Computed values

We ran PET-OMat-S (machine-learned potential) on MgZn3S4 [P-43m] and found that its ΔH_mix relative to ZnS (F-43m) and MgS (F-43m) is 9.726 meV atom⁻¹. We ran TPSS on ordered Mg0.5Zn0.5S [P-4m2] (remark: doubtful: it includes the strain energy of another functional's geometry) and found that its ΔH_mix relative to ZnS (F-43m) and MgS (F-43m) is 11.72 meV atom⁻¹.